{"formula": "monoclinic hafnia", "sg": "P2₁/c", "case": "Sn_Hf–Cuᵢ pair", "xc": "HSE06", "metastable donor level (1+/0) above E_v [eV]": 4.26, "metastable donor level (1+/0) below E_c [eV]": 1.43, "metastable acceptor level (0/1-) above E_v [eV]": 4.00, "metastable acceptor level (0/1-) below E_c [eV]": 1.69, "metastable double acceptor level (1-/2-) above E_v [eV]": 5.41, "metastable double acceptor level (1-/2-) below E_c [eV]": 0.28}